DFT results

Crystal & Symmetry & System & Functional & Result \\
\hline
ordered Mg₀.₂₅Cd₀.₅Zn₀.₂₅Te & #160 & tellurium-site antimony (next to 1 Cd and 3 Zn), substituted fraction x = 1/16 & DFT (r2SCAN) & unit cell dimension a 4.520 angstrom; c lattice constant 44.90 angstrom; mean distance between the dopant and its 4 nearest neighbours 2.683 angstrom; change in cell volume per atom -0.223 % \\
yttrium iron germanide YFe₂Ge₂ & #139 & germanium-site arsenic, 25% As substitution & DFT (PBEsol) & unit cell dimension a 3.967 angstrom; c lattice constant 9.780 angstrom; mean distance between the dopant and its 5 nearest neighbours 2.339 angstrom; change in cell volume per atom -0.499 % \\
RuGa₂ intermetallic & #70 & gallium-site indium, substituted fraction x = 1/32 & DFT (r2SCAN) & unit cell dimension a 4.746 angstrom; b-axis length 8.213 angstrom; c lattice constant 8.706 angstrom; mean distance between the dopant and its 10 nearest neighbours 2.741 angstrom; change in cell volume per atom 1.032 % \\
LaCuGa intermetallic & #157 & - & DFT (r2SCAN) & unit cell dimension a 7.181 angstrom; c lattice constant 4.187 angstrom \\
ordered CdS₀.₇₅Te₀.₂₅ & #8 & - & DFT (r2SCAN) & unit cell dimension a 15.78 angstrom; b-axis length 4.288 angstrom; c lattice constant 7.388 angstrom \\
hexagonal chromium disilicide & - & chromium-site copper, substituted fraction x = 1/9 & DFT (r2SCAN) & unit cell dimension a 4.388 angstrom; c lattice constant 6.339 angstrom; mean distance between the dopant and its 10 nearest neighbours 2.532 angstrom; change in cell volume per atom 1.679 % \\
Nb3Se4 & P63/m & As substituting for Nb, 1 in 12 & DFT (r2SCAN) & unit cell dimension a 10.18 angstrom; c lattice constant 3.478 angstrom; mean distance between the dopant and its 8 nearest neighbours 2.846 angstrom; change in cell volume per atom 1.002 % \\
barium hafnium nitride BaHfN₂ & #129 & nitrogen-site germanium (6-fold site), substituted fraction x = 1/16 & DFT (r2SCAN) & unit cell dimension a 4.146 angstrom; c lattice constant 8.707 angstrom; ⟨dNN⟩ at the dopant site 2.561 angstrom; change in cell volume per atom 4.424 % \\
double perovskite WFeBa₂O₆ & #225 & iron-site aluminum, substituted fraction x = 1/4 & DFT (r2SCAN) & unit cell dimension a 8.065 angstrom; mean distance between the dopant and its 6 nearest neighbours 2.004 angstrom; change in cell volume per atom -1.039 % \\
ReMg₇P₄N₁₂ & #1 & distant pair & hybrid DFT (HSE06) & unit cell dimension a 7.369 angstrom; b-axis length 7.373 angstrom; c lattice constant 9.752 angstrom; minimum Re–Re separation 4.237 angstrom \\
AgBa₂O₂F & #166 & - & hybrid DFT (HSE06) & unit cell dimension a 4.155 angstrom; c lattice constant 27.50 angstrom; crystal density 5.252 g/cm³; average nearest-neighbour interatomic distance 2.354 angstrom; mean bond length at the Ag site for 2-fold coordination 2.033 angstrom \\
LiNbO3-type magnesium titanium trioxide & - & titanium-site barium, substituted fraction x = 1/14 & DFT (PBEsol) & unit cell dimension a 5.121 angstrom; c lattice constant 13.80 angstrom; mean distance between the dopant and its 3 nearest neighbours 2.301 angstrom; change in cell volume per atom 2.823 % \\
ZnGeO3 & Pnma & Ag substituting for Ge, 1 in 8 & DFT (r2SCAN) & unit cell dimension a 5.090 angstrom; b-axis length 7.430 angstrom; c lattice constant 5.016 angstrom; mean distance between the dopant and its 6 nearest neighbours 2.067 angstrom; change in cell volume per atom 2.396 % \\
sodium cadmium titanium oxide Na₂CdTiO₄ & #82 & sodium-site lead (site 2 of 2), 10% Pb substitution & DFT (r2SCAN) & unit cell dimension a 5.133 angstrom; c lattice constant 9.281 angstrom; mean distance between the dopant and its 4 nearest neighbours 2.522 angstrom; change in cell volume per atom 2.028 % \\
Si₁₁C & #115 & silicon-site germanium (site 4 of 6), substituted fraction x = 1/44 & DFT (r2SCAN) & unit cell dimension a 3.724 angstrom; c lattice constant 15.88 angstrom; mean distance between the dopant and its 4 nearest neighbours 2.357 angstrom; change in cell volume per atom 0.222 % \\
CaIr2Sn2 & Cmme & - & DFT (r2SCAN) & unit cell dimension a 6.225 angstrom; b-axis length 6.234 angstrom; c lattice constant 11.04 angstrom \\
Co4N & Pm-3m & Mg substituting for Co (12-fold site), 3.12% Mg & DFT (PBEsol) & unit cell dimension a 3.680 angstrom; mean distance between the dopant and its 12 nearest neighbours 2.725 angstrom; change in cell volume per atom 0.813 % \\
ordered Si₀.₂₅Ge₀.₇₅ & #122 & - & DFT (r2SCAN) & unit cell dimension a 5.607 angstrom; c lattice constant 11.21 angstrom; crystal density 4.634 g/cm³; average nearest-neighbour interatomic distance 2.415 angstrom; mean bond length at the Si site for 4-fold coordination 2.402 angstrom \\
Ba₂Pd₄AuSn₃ intermetallic & #21 & tin-site gallium (5-fold site), substituted fraction x = 1/9 & DFT (PBEsol) & unit cell dimension a 6.620 angstrom; b-axis length 6.574 angstrom; c lattice constant 10.58 angstrom; mean distance between the dopant and its 5 nearest neighbours 2.512 angstrom; change in cell volume per atom -1.150 % \\
VAl4O7 & Cmcm & Ti substituting for V, 1 in 4 & DFT (r2SCAN) & unit cell dimension a 12.77 angstrom; b-axis length 7.175 angstrom; c lattice constant 5.997 angstrom; mean distance between the dopant and its 5 nearest neighbours 2.172 angstrom; change in cell volume per atom 0.362 % \\
Ni3Sb2As2 & P21/c & - & DFT (r2SCAN) & unit cell dimension a 6.131 angstrom; b-axis length 6.386 angstrom; c lattice constant 6.345 angstrom; crystal density 7.911 g/cm³; average nearest-neighbour interatomic distance 2.397 angstrom; β (conventional cell) 105.8 deg \\
manganese mercury selenide MnHg₃Se₄ & #215 & manganese-site iron, substituted fraction x = 1/4 & DFT (r2SCAN) & unit cell dimension a 6.095 angstrom; mean distance between the dopant and its 4 nearest neighbours 2.452 angstrom; change in cell volume per atom -0.609 % \\
Y₅Pt₂Ag intermetallic & #69 & - & DFT (PBEsol) & unit cell dimension a 10.93 angstrom; b-axis length 10.95 angstrom; c lattice constant 13.06 angstrom \\
Pb3O4 & P42/mbc & Bi substituting for Pb (6-fold site), 1 in 12 & DFT (r2SCAN) & unit cell dimension a 8.936 angstrom; c lattice constant 6.668 angstrom; mean distance between the dopant and its 6 nearest neighbours 2.247 angstrom; change in cell volume per atom 1.337 % \\